{"formula": "UNi2Al3", "sg": "P6/mmm", "xc": "r²SCAN", "states at Fermi level with spin-orbit coupling [per eV per atom]": 0.50}
{"formula": "Sr3LaTe4", "sg": "Cmmm", "xc": "r²SCAN+rVV10", "elastic constant (C11) [GPa]": 72.7, "elastic constant (C12) [GPa]": 10.4, "elastic constant (C13) [GPa]": 43.1, "elastic constant (C22) [GPa]": 105, "elastic constant (C23) [GPa]": 10.4, "elastic constant (C33) [GPa]": 73.3}
{"formula": "Sc2ZnSb", "sg": "Amm2", "xc": "r²SCAN", "volume [Å³ per atom]": 21.5}
{"formula": "Sr2AmOsO6", "sg": "P21/c", "xc": "r²SCAN", "sizes of spin moments (with spin-orbit coupling, Am) [μB]": 4.86, "sizes of spin moments (with spin-orbit coupling, Os) [μB]": 1.19, "net spin moment (with spin-orbit coupling) [μB per formula unit]": 2.94}
{"formula": "La2LuS3", "sg": "P-3m1", "xc": "r²SCAN", "plasma frequency [eV]": 5.06, "rms Fermi velocity [×10⁵ m/s]": 6.88, "resistivity times mean free path [×10⁻¹⁶ Ω m²]": 14.3, "lowest plasma frequency [eV]": 4.82, "highest plasma frequency [eV]": 5.51, "resistivity times mean free path along best axis [×10⁻¹⁶ Ω m²]": 12.9}
{"formula": "LaRu2GeC", "sg": "Cmcm", "xc": "r²SCAN", "colour CIELAB (L*)": 74, "colour CIELAB (a*)": 2, "colour CIELAB (b*)": -1, "colour CIELAB (C*)": 3}
{"formula": "Y3SbTe2", "sg": "Immm", "xc": "r²SCAN+rVV10", "reflectance (450 nm) [%]": 27, "reflectance (550 nm) [%]": 22, "reflectance (633 nm) [%]": 18, "reflectance (650 nm) [%]": 18}
{"formula": "LaIrPdP2", "sg": "P4/nmm", "xc": "r²SCAN", "volume [Å³ per atom]": 17.6}
{"formula": "PTeCl9", "sg": "Ima2", "xc": "r²SCAN+rVV10", "energy of formation [eV per atom]": -0.85}
{"formula": "TiNiZn3", "sg": "Pm-3m", "xc": "r²SCAN", "remark": "metallic, and in good metals electrons carry most of the heat", "bulk over shear modulus": 1.97, "longitudinal sound speed [km/s]": 5.54, "transverse sound speed [km/s]": 3.05, "mean sound speed [km/s]": 3.39, "Debye temperature [K]": 423, "minimum lattice thermal conductivity [W/(m K)]": 1.1}
{"formula": "La2Pd3AuAl4", "sg": "P-4m2", "xc": "r²SCAN", "electrons per atom (filled shells, La 5d)": 2.1, "band centre from the Fermi level (filled shells, La 5d) [eV]": -2.27, "electrons per atom (filled shells, La 4f)": 0.1, "band centre from the Fermi level (filled shells, La 4f) [eV]": -1.87, "electrons per atom (filled shells, Pd 4d)": 9.3, "band centre from the Fermi level (filled shells, Pd 4d) [eV]": -3.56}
{"formula": "La3CoAl", "sg": "C2/m", "xc": "r²SCAN", "absorption of a small sphere in water (400 to 700 nm) [μm²/μm³]": 15, "absorption of a small sphere in water (700 to 1350 nm) [μm²/μm³]": 4.7}
{"formula": "Ba3TeSe2", "sg": "Immm", "xc": "r²SCAN+rVV10", "electrons per atom (filled shells, Se 4p)": 5.5, "band centre from the valence band top (filled shells, Se 4p) [eV]": -1.06}
{"formula": "SrMnF4", "sg": "Cmcm", "xc": "r²SCAN+U shifted to the HSE06 gap", "refractive index at 589 nm (along a)": 1.48, "refractive index at 589 nm (along b)": 1.47, "refractive index at 589 nm (along c)": 1.48}
{"formula": "Ni14AlSb", "sg": "P4/mmm", "xc": "r²SCAN", "mean Bader charge (Ni) [e]": -0.17, "mean Bader charge (Al) [e]": 1.94, "mean Bader charge (Sb) [e]": 0.37}
{"formula": "SrAuZn", "sg": "P-6m2", "xc": "r²SCAN", "states at the Fermi level per eV per atom of its element (Sr 4d)": 0.63, "states at the Fermi level per eV per atom of its element (Au 5d)": 0.050, "states at the Fermi level per eV per atom of its element (Zn 3d)": 0.005}
{"formula": "ScMg5", "sg": "P4/mmm", "xc": "r²SCAN", "states at the Fermi level [per eV per atom]": 0.47}
{"formula": "NbMo2Te6", "sg": "C2/m", "xc": "r²SCAN+rVV10", "states at the Fermi level [per eV per atom]": 0.058}
{"formula": "Rb2NaPbF6", "sg": "I4/m", "xc": "HSE06", "computed least direct gap [eV]": 1.54, "computed band gap with spin-orbit coupling [eV]": 1.28}
{"formula": "PbIn2SnCl6", "sg": "R3", "xc": "r²SCAN+rVV10 shifted to the HSE06 gap", "refractive index at 589 nm (across c)": 2.26, "refractive index at 589 nm (along c)": 2.43}
{"formula": "Zr2AuGa", "sg": "P4/mmm", "xc": "r²SCAN", "absorption of a small sphere in water (400 to 700 nm) [μm²/μm³]": 19, "absorption of a small sphere in water (700 to 1350 nm) [μm²/μm³]": 6.2}
{"formula": "YZrIr", "sg": "Pnma", "xc": "r²SCAN", "volume [Å³ per atom]": 22.4}
{"formula": "SrTaO2N", "sg": "Pmn21", "xc": "r²SCAN", "shear modulus [GPa]": 97.7, "Young's modulus [GPa]": 243, "Poisson ratio": 0.24, "density [g/cm³]": 7.96, "hydrostatic bulk modulus [GPa]": 157, "universal anisotropy index": 0.41}
{"formula": "Er2O2S", "sg": "P-3m1", "xc": "r²SCAN", "mean Bader basin volume (Er) [Å³]": 13.2, "mean Bader basin volume (O) [Å³]": 13.5, "mean Bader basin volume (S) [Å³]": 25.6}
{"formula": "BaSr3Mg", "sg": "C2/m", "xc": "r²SCAN", "plasma frequency [eV]": 1.87, "rms Fermi velocity [×10⁵ m/s]": 2.71, "resistivity times mean free path [×10⁻¹⁶ Ω m²]": 41.2, "lowest plasma frequency [eV]": 1.50, "highest plasma frequency [eV]": 2.11, "resistivity times mean free path along best axis [×10⁻¹⁶ Ω m²]": 33.6}
{"formula": "Hf3PdN", "sg": "Cmcm", "xc": "r²SCAN", "unscreened plasma energy of free electrons [eV]": 3.32, "least unscreened plasma energy over polarisations [eV]": 2.85, "lowest plasmon [eV]": 15.62, "plasmonic quality −ε1/ε2 at 633 nm": 0.01, "sunlight absorbed by an opaque piece [%]": 46, "daylight through a 10 nm film [%]": 26}
{"formula": "Zr8Si", "sg": "I4/mmm", "xc": "r²SCAN", "plasma frequency [eV]": 3.05, "rms Fermi velocity [×10⁵ m/s]": 2.98, "resistivity times mean free path [×10⁻¹⁶ Ω m²]": 17.2, "lowest plasma frequency [eV]": 2.94, "highest plasma frequency [eV]": 3.10, "resistivity times mean free path along best axis [×10⁻¹⁶ Ω m²]": 16.6}
{"formula": "Na3Al2As3", "sg": "Cmcm", "xc": "r²SCAN", "energy above hull [meV/atom]": 0.0, "cohesive energy [eV/atom]": 3.03, "density [g/cm³]": 3.09}
{"formula": "NH4ZnBP2O8", "sg": "P-1", "xc": "r²SCAN", "elastic constant (C44) [GPa]": 27.0, "elastic constant (C55) [GPa]": 44.0, "elastic constant (C66) [GPa]": 11.7, "elastic constant (C14) [GPa]": 0.3, "elastic constant (C15) [GPa]": -7.8, "elastic constant (C16) [GPa]": 9.0}
{"formula": "LaMnFeSi2", "sg": "I-4m2", "xc": "r²SCAN", "mean Bader charge (La) [e]": 1.47, "mean Bader charge (Mn) [e]": 0.36, "mean Bader charge (Fe) [e]": 0.02, "mean Bader charge (Si) [e]": -0.92}
{"formula": "CaAg7F12", "sg": "Immm", "xc": "r²SCAN", "mean Bader charge (Ag) [e]": 0.98, "mean Bader charge (Ca) [e]": 1.71, "mean Bader charge (F) [e]": -0.71}
{"formula": "Bi2Ga2Cr2O9", "sg": "Pbam", "xc": "HSE06", "sizes of the largest moments within atomic spheres (Cr) [μB]": 2.42}